{"formula": "ZrMoSe3Te", "sg": "P3m1", "xc": "HSE", "remark": "doubtful: it includes the strain energy of another functional's geometry", "ΔEf [eV atom⁻¹]": -0.82}
{"formula": "Pb3GeSn2", "sg": "P3m1", "xc": "HSE", "ΔEf [eV atom⁻¹]": 0.19}
{"formula": "K2MgGeO4", "sg": "I-4", "xc": "GGA-PBEsol", "ΔEf [eV atom⁻¹]": -2.05}
{"formula": "CaMgSi2P4", "sg": "I-4", "xc": "LDA", "remark": "doubtful: it includes the strain energy of another functional's geometry", "ΔEf [eV atom⁻¹]": -0.52}
{"formula": "ordered Ba0.25Sr0.75Te", "sg": "P4/mmm", "xc": "r2SCAN+D4", "ΔEf [eV atom⁻¹]": -2.05}
{"formula": "intermetallic SrMgCu2Ga2", "sg": "P-3m1", "xc": "r²SCAN", "ΔEf [eV atom⁻¹]": -0.33}
{"formula": "Cu3AgGe2Se2Te4", "sg": "P1", "xc": "GGA-PBEsol", "ΔEf [eV atom⁻¹]": -0.07}
{"formula": "intermetallic Ni4Zn3Al", "sg": "I4/mmm", "xc": "GGA-PBEsol", "ΔEf [eV atom⁻¹]": -0.37}